DFT results

| crystal | space group | case | functional | result |
|---|---|---|---|---|
| beta-silver gallium oxide | - | - | AMSET without the carriers' screening of phonons (r²SCAN's bands fitted to HSE06's, with spin-orbit coupling) | mobility of holes at 600 K by AMSET 0.0 cm²/(V s); peak power factor with holes at 600 K by AMSET 1.4 μW/(cm K²); Seebeck coefficient with 10¹⁹ holes per cm³ at 600 K by AMSET 636 μV/K; peak figure of merit with holes at 600 K for an assumed lattice 0.08; mobility of holes at 600 K by AMSET along the second-best axis 0.0 cm²/(V s); rate at which polar phonons scatter holes in the pure crystal at 600 K 729.8 per ps |
| monoclinic Ag2In2TeS3 | C2 | - | AMSET without the carriers' screening of phonons (r²SCAN's bands fitted to HSE06's, with spin-orbit coupling) | mobility of holes at 600 K by AMSET 7 cm²/(V s); peak power factor with holes at 600 K by AMSET 5.9 μW/(cm K²); Seebeck coefficient with 10¹⁹ holes per cm³ at 600 K by AMSET 427 μV/K; peak figure of merit with holes at 600 K for an assumed lattice 0.28; mobility of holes at 600 K by AMSET along the second-best axis 6 cm²/(V s); rate at which polar phonons scatter holes in the pure crystal at 600 K 179.9 per ps |
| monoclinic Ag2Ga2Se3S | C2 | - | AMSET without the carriers' screening of phonons (r²SCAN's bands fitted to HSE06's, with spin-orbit coupling) | mobility of holes at 600 K by AMSET 11 cm²/(V s); peak power factor with holes at 600 K by AMSET 7.2 μW/(cm K²); Seebeck coefficient with 10¹⁹ holes per cm³ at 600 K by AMSET 399 μV/K; peak figure of merit with holes at 600 K for an assumed lattice 0.32; mobility of holes at 600 K by AMSET along the second-best axis 10 cm²/(V s); rate at which polar phonons scatter holes in the pure crystal at 600 K 163.6 per ps |
| hexagonal antiperovskite Ba3BiN | - | temperature: 600, carriers: holes, doping: 19 | AMSET, without screening, in r²SCAN with spin-orbit coupling | mobility of holes at 600 K by AMSET 27 cm²/(V s); Seebeck coefficient with 10¹⁹ holes per cm³ at 600 K by AMSET 277 μV/K; peak power factor with holes at 600 K by AMSET 4.6 μW/(cm K²) |
| trigonal bismuth aluminum sulfide Bi4Al2S9 | P-3c1 | - | AMSET without the carriers' screening of phonons (r²SCAN's bands fitted to HSE06's, with spin-orbit coupling) | mobility of holes at 600 K by AMSET 13 cm²/(V s); peak power factor with holes at 600 K by AMSET 3.2 μW/(cm K²); Seebeck coefficient with 10¹⁹ holes per cm³ at 600 K by AMSET 314 μV/K; peak figure of merit with holes at 600 K for an assumed lattice 0.17; mobility of holes at 600 K by AMSET along the second-best axis 11 cm²/(V s); rate at which polar phonons scatter holes in the pure crystal at 600 K 193.8 per ps |
| tetragonal CZTS | I-4 | - | AMSET without the carriers' screening of phonons (r²SCAN's bands fitted to HSE06's, with spin-orbit coupling) | mobility of holes at 600 K by AMSET 24 cm²/(V s); peak power factor with holes at 600 K by AMSET 35.3 μW/(cm K²); Seebeck coefficient with 10¹⁹ holes per cm³ at 600 K by AMSET 491 μV/K; peak figure of merit with holes at 600 K for an assumed lattice 1.10; mobility of holes at 600 K by AMSET along the second-best axis 23 cm²/(V s); rate at which polar phonons scatter holes in the pure crystal at 600 K 80.4 per ps |
| tetragonal ordered In0.5Al0.5Sb | P-4m2 | - | AMSET without the carriers' screening of phonons (r²SCAN's bands fitted to HSE06's, with spin-orbit coupling) | mobility of holes at 600 K by AMSET 145 cm²/(V s); peak power factor with holes at 600 K by AMSET 31.9 μW/(cm K²); Seebeck coefficient with 10¹⁹ holes per cm³ at 600 K by AMSET 323 μV/K; peak figure of merit with holes at 600 K for an assumed lattice 0.93; mobility of holes at 600 K by AMSET along the second-best axis 151 cm²/(V s); rate at which polar phonons scatter holes in the pure crystal at 600 K 27.1 per ps |
| GaAlAsP | R3m | temperature: 600, bands: hse06, carriers: holes, doping: 19 | AMSET without the carriers' screening of phonons (r²SCAN's bands fitted to HSE06's, with spin-orbit coupling) | mobility of holes at 600 K by AMSET 83 cm²/(V s); mobility of holes at 600 K by AMSET along the second-best axis 113 cm²/(V s); share of polar phonons in the pure crystal's scattering of holes at 600 K 88 %; rate at which polar phonons scatter holes in the pure crystal at 600 K 40.0 per ps; mobility with 10¹⁹ holes per cm³ at 600 K by AMSET 49 cm²/(V s); conductivity with 10¹⁹ holes per cm³ at 600 K by AMSET 79 S/cm |
| orthorhombic Ba-Ca-Sn compound BaCaSn | Pnma | - | AMSET without the carriers' screening of phonons (r²SCAN's bands fitted to HSE06's, with spin-orbit coupling) | mobility of holes at 600 K by AMSET 8 cm²/(V s); peak power factor with holes at 600 K by AMSET 6.3 μW/(cm K²); Seebeck coefficient with 10¹⁹ holes per cm³ at 600 K by AMSET 423 μV/K; peak figure of merit with holes at 600 K for an assumed lattice 0.33; mobility of holes at 600 K by AMSET along the second-best axis 11 cm²/(V s); rate at which polar phonons scatter holes in the pure crystal at 600 K 205.5 per ps |
| triclinic strontium zirconium nitride Sr4ZrN4 | P-1 | - | AMSET without the carriers' screening of phonons (r²SCAN's bands fitted to HSE06's, with spin-orbit coupling) | mobility of holes at 600 K by AMSET 1 cm²/(V s); peak power factor with holes at 600 K by AMSET 1.8 μW/(cm K²); Seebeck coefficient with 10¹⁹ holes per cm³ at 600 K by AMSET 471 μV/K; peak figure of merit with holes at 600 K for an assumed lattice 0.11; mobility of holes at 600 K by AMSET along the second-best axis 2 cm²/(V s); rate at which polar phonons scatter holes in the pure crystal at 600 K 436.0 per ps |
| Ga4SnSb2Se | I-42m | - | AMSET without the carriers' screening of phonons (r²SCAN's bands fitted to HSE06's, with spin-orbit coupling) | mobility of holes at 600 K by AMSET 116 cm²/(V s); Seebeck coefficient with 10¹⁹ holes per cm³ at 600 K by AMSET 348 μV/K; mobility of holes at 600 K by AMSET along the second-best axis 109 cm²/(V s); rate at which polar phonons scatter holes in the pure crystal at 600 K 28.9 per ps; share of polar phonons in the pure crystal's scattering of holes at 600 K 83 %; ratio of the best axis's peak power factor with holes at 600 K by AMSET to the worst axis's at that doping 1.0 |
| orthorhombic Ca2SiSe4 | Pnma | - | AMSET without the carriers' screening of phonons (r²SCAN's bands fitted to HSE06's, with spin-orbit coupling) | mobility of holes at 600 K by AMSET 2 cm²/(V s); peak power factor with holes at 600 K by AMSET 2.5 μW/(cm K²); Seebeck coefficient with 10¹⁹ holes per cm³ at 600 K by AMSET 487 μV/K; peak figure of merit with holes at 600 K for an assumed lattice 0.14; mobility of holes at 600 K by AMSET along the second-best axis 1 cm²/(V s); rate at which polar phonons scatter holes in the pure crystal at 600 K 458.4 per ps |
| orthorhombic barium niobium oxide BaNb8O14 | Pbam | - | AMSET without the carriers' screening of phonons (r²SCAN's bands fitted to HSE06's, with spin-orbit coupling) | mobility of holes at 600 K by AMSET 1 cm²/(V s); peak power factor with holes at 600 K by AMSET 3.2 μW/(cm K²); Seebeck coefficient with 10¹⁹ holes per cm³ at 600 K by AMSET 561 μV/K; peak figure of merit with holes at 600 K for an assumed lattice 0.19; mobility of holes at 600 K by AMSET along the second-best axis 1 cm²/(V s); rate at which polar phonons scatter holes in the pure crystal at 600 K 193.1 per ps |
| orthorhombic barium digermanate | Cmce | - | AMSET without the carriers' screening of phonons (r²SCAN's bands fitted to HSE06's, with spin-orbit coupling) | mobility of holes at 600 K by AMSET 1 cm²/(V s); peak power factor with holes at 600 K by AMSET 1.3 μW/(cm K²); Seebeck coefficient with 10¹⁹ holes per cm³ at 600 K by AMSET 506 μV/K; peak figure of merit with holes at 600 K for an assumed lattice 0.07; mobility of holes at 600 K by AMSET along the second-best axis 0.0 cm²/(V s); rate at which polar phonons scatter holes in the pure crystal at 600 K 880.9 per ps |
| α-Ga2O3 | R-3c | - | AMSET without the carriers' screening of phonons (r²SCAN's bands fitted to HSE06's, with spin-orbit coupling) | mobility of holes at 600 K by AMSET 2 cm²/(V s); peak power factor with holes at 600 K by AMSET 7.8 μW/(cm K²); Seebeck coefficient with 10¹⁹ holes per cm³ at 600 K by AMSET 567 μV/K; peak figure of merit with holes at 600 K for an assumed lattice 0.40; mobility of holes at 600 K by AMSET along the second-best axis 2 cm²/(V s); rate at which polar phonons scatter holes in the pure crystal at 600 K 335.7 per ps |
| rhombohedral CdGa4As4S | R3m | - | AMSET without the carriers' screening of phonons (r²SCAN's bands fitted to HSE06's, with spin-orbit coupling) | mobility of holes at 600 K by AMSET 76 cm²/(V s); peak power factor with holes at 600 K by AMSET 12.7 μW/(cm K²); Seebeck coefficient with 10¹⁹ holes per cm³ at 600 K by AMSET 297 μV/K; peak figure of merit with holes at 600 K for an assumed lattice 0.40; mobility of holes at 600 K by AMSET along the second-best axis 113 cm²/(V s); rate at which polar phonons scatter holes in the pure crystal at 600 K 40.9 per ps |